[r2SCAN] In2TiGe (Pmmn): volume = 21.5 Å³ per atom
[HSE06] MoSiC2 (R3m): calculated energy gap = 0.54 eV